Computed values

Crystal & Case & Theory & Remark & ΔE$_{rxn}$ [eV] \\
\hline
a Si dangling bond (backed by two Si and one O) near the interface of HfO2 on Si(001) & 0.6 Å into the Si from interface 2, the lower (001) face of Si against HfO2, total charge 0, reaction: Si-H + H2O → Si-OH + H2 & DFT-HSE06 & one path at one site in one model; not checked against measurements & -0.78 \\
undercoordinated As with two Ga neighbours and one As neighbour near the Al$_2$O$_3$/GaAs(001) interface with an As-terminated GaAs & 1.6 Å into the GaAs from interface 2, the lower As-terminated (001) face of GaAs against Al2O3, total charge 0, reaction: As-H + H′2 → As-H′ + HH′ & HISS & one path at one site in one model; an end point may not be fully relaxed; the path dips below its start; the path dips below its end; not checked against measurements & 0.00 \\
SiO$_2$/GaN(1-100) interface with a nearby nitrogen vacancy & 6.2 Å into the GaN from interface 1, total charge +2, reaction: H in the N vacancy → the vacancy + H on a nearby anion & HISS & one path at one site in one model; not checked against measurements & 1.33 \\
near-interface As dangling bond back-bonded to one Al, one Ga and one In in Al$_2$O$_3$/As-terminated In$_{0.5}$Ga$_{0.5}$As(001) & 1.1 Å into the In0.5Ga0.5As from interface 1, the upper As-terminated (001) face of In0.5Ga0.5As against Al2O3, total charge 0, reaction: among the atoms of As• + NH3, a step that breaks As-As and N-H and forms As-H and As-N & RPBE & one path at one site in one model; not checked against measurements & 0.74 \\